Simulation summary

At the DFT (PBEsol) level, a CoPtNi2(110) slab (space group #99) (film thickness 5.5 Å) shows a magnetic moment of 0.92 μB per atom.
At the DFT (PBEsol) level, a MnFe3Ni2(110) slab (space group #99) (film thickness 4.0 Å) shows a magnetic moment of 2.26 μB per atom.
At the HSE06 hybrid DFT level, a Ba2NiB2O6(100) slab (space group #12) (film thickness 12.3 Å) shows a magnetic moment of 0.18 μB per atom.
At the HSE06 hybrid DFT level, the (0001) surface of Co (space group P6/mmm) (6.4 Å film) (remark: doubtful: the run may have ended in a false, metastable or unconverged electronic or spin state) shows a magnetic moment of 2.02 μB per atom.
At the HSE06 hybrid DFT level, the (010) surface of MnIr2Ni6 (space group P-1) (8.5 Å film) (remark: not the ground state) shows a magnetic moment of 1.23 μB per atom.
At the r2SCAN meta-GGA level, a Ti2Fe(100) slab (space group #139) (film thickness 8.9 Å) (remark: doubtful) shows a magnetic moment of 0.56 μB per atom.
At the SOGGA level, a ScCr2Ga4(101) slab (space group #139) (film thickness 3.9 Å) shows a magnetic moment of 0.00 μB per atom.
According to r2SCAN+rVV10, a 2D slab of AuCoF6 (space group #2) (N = 3 layers) has a magnetic moment of 0.50 μB per atom.
At the HLE16 level, Ni2PtF8 (space group C2/m) (remark: not the ground state) shows a magnetic moment of 0.36 μB per atom.
According to vdW-DF-cx, a sheet of FeGeOSe (space group Pca21) (2 layers) (remark: not the ground state) has a magnetic moment of 1.00 μB per atom.
According to r2SCAN meta-GGA, a (0001)-cut slab of Fe2Co3 (approx. thickness: 10 Å, orientation: {111} (parent cubic basis), substitution: Ni for outermost Fe) has a magnetic moment of 1.38 μB per atom.
At the DFT (PBEsol) level, Ru8CoRhNi6 (space group #8) shows a magnetic moment of 0.07 μB per atom.
According to HSE06 hybrid DFT, the (110) surface of Fe2CoPtB2 (space group Fmm2) (5.5 Å film) has a magnetic moment of 1.23 μB per atom.
According to r2SCAN+rVV10, a RhNi4(110) slab (space group #87) (film thickness 11.9 Å) has a magnetic moment of 0.84 μB per atom.
According to vdW-DF2, Cr2Ga2Se3S3 (space group #8) has a magnetic moment of 0.60 μB per atom.
According to HSE06 hybrid DFT, RbCaVI2Cl4 (space group C2) has a magnetic moment of 0.22 μB per atom.
At the HSE06 hybrid DFT level, Ba2SrMnO6 (space group Fm-3m) shows a magnetic moment of 0.10 μB per atom.
According to DFT (PBEsol), a Cs2MoOBr5(100) slab (space group #107) (film thickness 15.0 Å) has a magnetic moment of 0.11 μB per atom.
According to r2SCAN meta-GGA, PrRuGe (space group #129) has a magnetic moment of 0.92 μB per atom.
At the HSE06 hybrid DFT level, NaCrF6 (space group #225) shows a magnetic moment of 0.12 μB per atom.
According to r2SCAN+rVV10, an IrCo2Ga(110) slab (space group #216) (film thickness 6.2 Å) has a magnetic moment of 1.06 μB per atom.
According to r2SCAN+rVV10, a MnFeB3(001) slab (space group #63) (film thickness 7.4 Å) has a magnetic moment of 0.84 μB per atom.
According to MS1, a HfCrN(100) slab (space group #129) (film thickness 9.3 Å) (remark: doubtful) has a magnetic moment of 0.23 μB per atom.
According to DFT (PBEsol), Y2HoCs3Se6 (space group #12) has a magnetic moment of 0.33 μB per atom.
According to DFT (PBEsol), a Mn3Pt(111) slab (space group #221) (film thickness 4.1 Å) has a magnetic moment of 0.00 μB per atom.
According to DFT-LDA, a (100) film of Hf4Se (about 8 Å thick, with Ti for the outermost Hf) has a magnetic moment of 0.15 μB per atom.
At the r2SCAN meta-GGA level, a KGdS2(11-20) slab (space group #166) (film thickness 4.0 Å) shows a magnetic moment of 1.75 μB per atom.
At the HLE16 level, a Cs2CrF6(110) slab (space group #225) (film thickness 12.6 Å) shows a magnetic moment of 0.22 μB per atom.
At the HSE06 hybrid DFT level, a (100)-cut slab of YMnFeGe2 (approx. thickness 8 Å, Cr instead of the outermost Mn) shows a magnetic moment of 1.23 μB per atom.
According to HSE06 hybrid DFT, a CoAuIn(11-20) slab (space group #156) (film thickness 8.9 Å) has a magnetic moment of 0.61 μB per atom.
At the r2SCAN meta-GGA level, a VSnS4(001) slab (space group #14) (film thickness 12.4 Å) shows a magnetic moment of 0.25 μB per atom.
According to DFT (PBEsol), Cu2FeAlO4 (space group #164) has a magnetic moment of 0.12 μB per atom.